Simulation summary

At the r2SCAN level, monoclinic Ba₂PbWO₆ [C2/m] (remark: doubtful) shows a mean electron mass of 0.61 m_e.
According to r²SCAN+D3(BJ), triclinic C₁₂H₁₂N₂Te₂ [P-1] (+3% uniaxial strain along [001]) has a mean electron mass of 1.09 m_e.
At the rev-vdW-DF2 level, triclinic In₂AlGa₃Se₆ [P-1] (P-1 order with 40% unlike pairs) shows a mean electron mass of 0.18 m_e.
At the HSE06 level, In4SnSe4 [Pa-3] shows a mean electron mass of 0.13 m_e.
According to PBEsol, 24R-SiC has a mean electron mass of 0.45 m_e. As measured, SiC (α, wurtzite, P63mc) has an electron mass of 0.6 m_e.
At the PBEsol+D3(BJ) level, orthorhombic MgCdZnHgS₄ [Pmm2] shows a mean electron mass of 0.15 m_e.
According to SCAN+rVV10, trigonal Fr₄K₂ICl₅ [P-3m1] (at 2 GPa) has a mean electron mass of 0.41 m_e.
At the r2SCAN level, monoclinic Cs₂Mg₂KTlTe₄ [Cm] (+3% shear strain between [100] and [010]) shows a mean electron mass of 0.69 m_e.
At the HSE06 level, tetragonal Rb₂CaMgSb₂ [P-4m2] shows a mean electron mass of 0.17 m_e.
At the optB88-vdW level, orthorhombic LaAuO₂ [Pnnm] (+1.5% biaxial strain in the (010) plane) shows a mean electron mass of 0.47 m_e.
According to GLLB-SC, monoclinic Ga₆PAs₅ [C2] (+2% uniaxial strain along [100]) has a mean electron mass of 0.05 m_e.
At the r²SCAN+D3(BJ) level, FeNb2S6 [Cm] (+0.8% uniaxial strain along [010]) (remark: doubtful) shows a mean electron mass of 0.52 m_e.
According to r²SCAN+D3(BJ), triclinic BiSe₂ [P-1] (at 3 GPa) (remark: doubtful) has a mean electron mass of 0.16 m_e.
At the PBEsol level, AgCuMgSiSe4 [I-4] shows a mean electron mass of 0.11 m_e.
At the PBEsol level, monoclinic CaWS₄ [P2/c] (remark: doubtful: the gap is so narrow that the bands may be inverted) shows a mean electron mass of 1.28 m_e.
At the PBEsol level, SiO2 [P1] (-1% uniaxial strain along [100]) (remark: doubtful: it relaxed to a cell whose proportions differ from the given one's by over 8%) shows a mean electron mass of 0.59 m_e. Experiment gives SiO2 (amorphous) an electron mass of 0.5 m_e (film, tunnelling effective mass, thermally grown thin oxide, Fowler-Nordheim tunnelling).